Compound, Case, Method, Remark, Result
a-Ta2O5 with a surface OH coverage of 4.7 per nm², "reaction O-H* + Hf(NMe2)4 → O-Hf(NMe2)3* + HNMe2 (Hf(NMe2)4 = tetrakis(dimethylamido)hafnium) at a full inhibitor layer of aniline (bound by aniline + OH* → C6H6N* + H2O; 3.9 per nm²), less one molecule per cell,, 1.27 nm² supercell, gas pressure 10 Pa", transition-state theory on rev-vdW-DF2//r²SCAN+rVV10, "not checked against measurements; from a constrained structure, not a true saddle; one patch of a glass that a learned potential made; the slab has a lower form; the top may be a constrained point on the way into the layer; with estimated vibrations", Arrhenius activation energy of the reaction from the adsorbed state (250 °C) 0.31 eV; log10 of the rate constant of the reaction from the adsorbed state in s⁻¹ (250 °C) 5.5; log10 of the reverse rate constant in s⁻¹ (250 °C) 3.9; log10 of the reaction probability per collision (250 °C) -8.3
a-HfO2 with a surface OH coverage of 6.7 per nm², "reaction O-H* + HfCp(NMe2)3 → O-Hf(C5H5)(NMe2)2* + HNMe2 (HfCp(NMe2)3 = (cyclopentadienyl)tris(dimethylamido)hafnium) at a full inhibitor layer of benzenethiol (bound by PhSH + OH* → C6H5S* + H2O; 4.2 per nm²), less one molecule per cell,, 1.19 nm² supercell, gas pressure 10 Pa", transition-state theory on rev-vdW-DF2//r²SCAN+rVV10, "not checked against measurements; a surface atom is drawn up, over an unknown barrier; from a constrained structure, not a true saddle; one patch of a glass that a learned potential made; the true top may be higher; with estimated vibrations", Arrhenius activation energy of the reaction from the adsorbed state (250 °C) 0.97 eV; log10 of the rate constant of the reaction from the adsorbed state in s⁻¹ (250 °C) -1.3; log10 of the reverse rate constant in s⁻¹ (250 °C) 7.8; log10 of the reaction probability per collision (250 °C) -14.1
Ru(0001) (clean surface), "reaction Ru(EtCp)2 → C14H17Ru* + H* (by C-H scission; Ru(EtCp)2 = bis(ethylcyclopentadienyl)ruthenium) at a full inhibitor layer of hexafluoroacetylacetone (enol) (bound by Hhfac → C5HO2F6* + ½ H2; 2.5 per nm²), 1.57 nm² supercell, gas pressure 10 Pa", transition-state theory on rev-vdW-DF2//r²SCAN+rVV10, "not checked against measurements; the inhibitors move aside, over an unknown barrier; with estimated vibrations", Arrhenius activation energy of the reaction from the adsorbed state (250 °C) 0.72 eV; log10 of the rate constant of the reaction from the adsorbed state in s⁻¹ (250 °C) 5.9; log10 of the reverse rate constant in s⁻¹ (250 °C) 6.5; log10 of the reaction probability per collision (250 °C) -7.5
amorphous Al2O3 with 7.2 OH per nm², "reaction O-H* + AlMe3 → O-AlMe2* + CH4 (AlMe3 = trimethylaluminium) at a full inhibitor layer of aniline (bound by aniline + OH* → C6H6N* + H2O; 4.5 per nm²), 1.11 nm² cell, gas at 10 Pa", transition-state theory on ωB97M-V//r²SCAN+rVV10, not checked against measurements; one patch of a glass that a learned potential made; the slab has a lower form; with estimated vibrations, Arrhenius activation energy of the reaction from the adsorbed state (250 °C) 0.91 eV; log10 of the rate constant of the reaction from the adsorbed state in s⁻¹ (250 °C) 4.3; log10 of the reverse rate constant in s⁻¹ (250 °C) -3.6; log10 of the reaction probability per collision (250 °C) -12.1
Cu(111) (clean surface), "reaction Ru(EtCp)2 → C14H17Ru* + H* (by C-H scission; Ru(EtCp)2 = bis(ethylcyclopentadienyl)ruthenium) at a full inhibitor layer of butylphosphonic acid (bound by BuPO3H2 → PC4H10O3* + ½ H2; 5.4 per nm²), less one molecule per cell,, 1.48 nm² supercell, gas pressure 10 Pa", transition-state theory on r²SCAN+rVV10, "not checked against measurements; an unconfirmed saddle; the inhibitors move aside, over an unknown barrier; the reference layer relaxed to a lower form; with estimated vibrations", Arrhenius activation energy of the reaction from the adsorbed state (250 °C) 2.47 eV; log10 of the prefactor of the reaction from the adsorbed state in s⁻¹ (250 °C) 13.9; log10 of the rate constant of the reaction from the adsorbed state in s⁻¹ (250 °C) -9.9; log10 of the reverse rate constant in s⁻¹ (250 °C) 9.3; log10 of the reaction probability per collision (250 °C) -24.1
a-SiO2 with a surface OH coverage of 4.1 per nm², "reaction O-H* + Ru(EtCp)2 → O-Ru(EtCp)* + EtCpH (Ru(EtCp)2 = bis(ethylcyclopentadienyl)ruthenium) at a full inhibitor layer of dichlorodimethylsilane (bound by SiMe2Cl2 + H* → SiC2H6Cl* + HCl; 2.8 per nm²), 1.45 nm² supercell, gas pressure 10 Pa", transition-state theory on rev-vdW-DF2//r²SCAN+rVV10, not checked against measurements; one patch of a glass that a learned potential made; the slab has a lower form; with estimated vibrations, Arrhenius activation energy of the reaction from the adsorbed state (250 °C) 2.30 eV; log10 of the rate constant of the reaction from the adsorbed state in s⁻¹ (250 °C) -11.0; log10 of the reverse rate constant in s⁻¹ (250 °C) 9.8; Arrhenius activation energy of desorption of the gaseous product (250 °C) 0.63 eV; log10 of the rate constant of desorption of the gaseous product in s⁻¹ (250 °C) 11.7; log10 of the reaction probability per collision (250 °C) -25.0
amorphous Si3N4 with 4.3 NH2 and 4.3 NH per nm², "reaction NH2* + CF3C2H4SH → C3H4F3S* + NH3, 1.16 nm² cell, gas at 10 Pa", transition-state theory on ωB97M-V//r²SCAN+rVV10, r2SCAN+rVV10 missed its lab check on sticking probabilities; its edge-sharing tetrahedra may be unusually reactive; one patch of a glass that a learned potential made; the slab has a lower form, Arrhenius activation energy of the reaction from the adsorbed state (250 °C) 1.02 eV; log10 of the rate constant of the reaction from the adsorbed state in s⁻¹ (250 °C) 1.9; log10 of the reverse rate constant in s⁻¹ (250 °C) 0.7; log10 of the reaction probability per collision (250 °C) -9.2
"amorphous WO3 slab with a surface OH density of 4.1 per nm², modeling the native oxide on tungsten", "reaction O-H* + Ru(tmm)(CO)3 → O-Ru(CO)3(tmm·H)* (Ru(tmm)(CO)3 = tricarbonyl(trimethylenemethane)ruthenium) at a full inhibitor layer of (dimethylamino)trimethylsilane (bound by SiMe3(NMe2) + H* → SiC3H9* + C2H7N; 2.7 per nm²), 1.46 nm² supercell, gas pressure 10 Pa", transition-state theory on optB88-vdW//r²SCAN+rVV10, not checked against measurements; a higher saddle may lie on the way; one patch of a glass that a learned potential made; with estimated vibrations, "Arrhenius activation energy of the reaction from the adsorbed state (250 °C) 2.87 eV; log10 of the rate constant of the reaction from the adsorbed state in s⁻¹ (250 °C) -14.6; log10 of the reverse rate constant in s⁻¹ (250 °C) 12.3; log10 of the forward rate per site in s⁻¹, ignoring the reverse reaction (250 °C) -23.1"
clean (100) surface of TiN, "reaction MoOCl4 → MoOCl3* + Cl* at a full inhibitor layer of butylphosphonic acid (bound by BuPO3H2 → PC4H10O3* + ½ H2; 5.6 per nm²), 1.78 nm² supercell, gas pressure 10 Pa", transition-state theory on rev-vdW-DF2//r²SCAN+rVV10, "not checked against measurements; a surface atom is drawn up, over an unknown barrier; each molecule is taken to wait as the bound ion; from a constrained structure, not a true saddle; its electronic state is in doubt; the adsorbed precursor is ionized, so this holds only at about one per cell; with estimated vibrations", Arrhenius activation energy of the reaction from the adsorbed state (400 °C) 6.35 eV; log10 of the rate constant of the reaction from the adsorbed state in s⁻¹ (400 °C) -36.7
bare Mo(110), "reaction C6H6N* + H2 → aniline + H* at a full inhibitor layer of aniline (bound by aniline → C6H6N* + ½ H2; 2.6 per nm²), 1.54 nm² cell, gas at 10 Pa", transition-state theory on rev-vdW-DF2//r²SCAN+rVV10, r2SCAN+rVV10 missed its lab check on layers' densities and losses; a higher saddle may lie on the way, Arrhenius activation energy of the reaction from the adsorbed state (250 °C) 1.15 eV; log10 of the rate constant of the reaction from the adsorbed state in s⁻¹ (250 °C) -1.5; log10 of the reverse rate constant in s⁻¹ (250 °C) 2.7; log10 of the reaction probability per collision (250 °C) -19.4
a-TiO2 with a surface OH coverage of 4.1 per nm², "reaction [C5H13O2Si]* + Ru(tmm)(CO)3 → [C5H13O2Si]Ru(tmm)(CO)2* + CO (Ru(tmm)(CO)3 = tricarbonyl(trimethylenemethane)ruthenium) at a full inhibitor layer of trimethoxy(propyl)silane (bound by Si(nPr)(OMe)3 + H* → SiC5H13O2* + CH4O; 2.0 per nm²), 1.46 nm² supercell, gas pressure 10 Pa", transition-state theory on HSE06-D3(BJ)//r²SCAN+rVV10, not checked against measurements; an unconfirmed saddle; one patch of a glass that a learned potential made; with estimated vibrations, Arrhenius activation energy of the reaction from the adsorbed state (250 °C) 1.73 eV; log10 of the rate constant of the reaction from the adsorbed state in s⁻¹ (250 °C) -3.9; log10 of the reverse rate constant in s⁻¹ (250 °C) 9.2; log10 of the reaction probability per collision (250 °C) -15.9
AlN(0001) slab in which three of every four top aluminum atoms carry NH2 and the fourth carries NH3, "reaction Hacac → C5H7O2* + H* (Hacac = acetylacetone (enol)), 1.00 nm² supercell, gas pressure 10 Pa", transition-state theory on ωB97M-V//r²SCAN+rVV10, "r2SCAN+rVV10 missed its lab check on sticking probabilities; from a constrained structure, not a true saddle; the polar slab has an unscreened field; with estimated vibrations", "Arrhenius activation energy of the reaction from the adsorbed state (250 °C) 0.60 eV; log10 of the rate constant of the reaction from the adsorbed state in s⁻¹ (250 °C) 7.1; log10 of the reverse rate constant in s⁻¹ (250 °C) 8.6; log10 of the forward rate per site in s⁻¹, ignoring the reverse reaction (250 °C) 0.2"
"Si(100)-(2×1), with one H on each dimer atom", "reaction aniline → NHPh* + H* (by N-H scission, opening one of the surface's Si-Si bonds), 1.18 nm² cell, gas at 10 Pa", transition-state theory on r²SCAN+rVV10, this method missed its lab check on sticking probabilities; the saddle covers only part of the step, "Arrhenius activation energy of the reaction from the adsorbed state (250 °C) 1.08 eV; log10 of the prefactor of the reaction from the adsorbed state in s⁻¹ (250 °C) 11.2; log10 of the rate constant of the reaction from the adsorbed state in s⁻¹ (250 °C) 0.8; log10 of the reverse rate constant in s⁻¹ (250 °C) -0.9; log10 of the forward rate per site in s⁻¹, ignoring the reverse reaction (250 °C) -8.4"
bare W(110), "reaction [C5H4N]* + Mo(NtBu)2(NMe2)2 → NMe2* + [C5H4N]Mo(NtBu)2(NMe2)* (Mo(NtBu)2(NMe2)2 = bis(tert-butylimido)bis(dimethylamido)molybdenum) at a full inhibitor layer of pyridine (bound by pyridine → C5H4N* + ½ H2; 4.7 per nm²), less one molecule per cell,, 1.48 nm² cell, gas at 10 Pa", transition-state theory on r²SCAN+rVV10, not checked against measurements; with estimated vibrations, "Arrhenius activation energy of the reaction from the adsorbed state (250 °C) 2.47 eV; log10 of the prefactor of the reaction from the adsorbed state in s⁻¹ (250 °C) 9.3; log10 of the rate constant of the reaction from the adsorbed state in s⁻¹ (250 °C) -14.5; log10 of the reverse rate constant in s⁻¹ (250 °C) 3.6; log10 of the forward rate per site in s⁻¹, ignoring the reverse reaction (250 °C) -19.4"
amorphous MoO3 with 4.1 OH per nm² (a model of molybdenum's native oxide), "reaction MoF6 → MoF5* + F* (with one of the surface's OH pulled off it and onto the Mo, so that the unit has no bond to the surface), 1.46 nm² cell, gas at 10 Pa", transition-state theory on ωB97M-V//r²SCAN+rVV10, "r2SCAN+rVV10 missed its lab check on sticking probabilities; from a constrained structure, not a true saddle; one patch of a glass that a learned potential made; with estimated vibrations", "Arrhenius activation energy of the reaction from the adsorbed state (250 °C) 0.29 eV; log10 of the rate constant of the reaction from the adsorbed state in s⁻¹ (250 °C) 11.3; log10 of the forward rate per site in s⁻¹, ignoring the reverse reaction (250 °C) -0.6"
Cu2O(100) with 5.6 bridging OH per nm² (a model of copper's native oxide), "reaction O-H* + Mo(cht)(CO)3 → O-Mo(CO)3(cht·H)* (Mo(cht)(CO)3 = tricarbonyl(cycloheptatriene)molybdenum), 1.43 nm² cell, gas at 10 Pa", transition-state theory on r²SCAN+rVV10, this method missed its lab check on sticking probabilities; a higher saddle may lie on the way; with estimated vibrations, "Arrhenius activation energy of the reaction from the adsorbed state (250 °C) 0.52 eV; log10 of the prefactor of the reaction from the adsorbed state in s⁻¹ (250 °C) 11.8; log10 of the rate constant of the reaction from the adsorbed state in s⁻¹ (250 °C) 6.8; log10 of the reverse rate constant in s⁻¹ (250 °C) 9.2; log10 of the forward rate per site in s⁻¹, ignoring the reverse reaction (250 °C) 1.3"